At the r2SCAN+rVV10 level, the band of the Hf-O stretch of OH bonded to Hf (one mode per cell) at the reacting site after the step (O)2Hf(NEtMe)2* + H2O → (O)2Hf(NEtMe)(OH)* + HNEtMe (earlier: Hf(NEtMe)4 binds at O-H and loses NEtMe as HNEtMe, then the grafted group loses NEtMe as HNEtMe to another O-H) on a-SiO2 (4.1 OH/nm²) (cell area 1.5 nm²) (remark: one small patch, and a learned potential made the glass; the product may have lower forms; less sure, as it couples to atoms that were held) shows a relative contribution of the named vibration to the band of 77 %.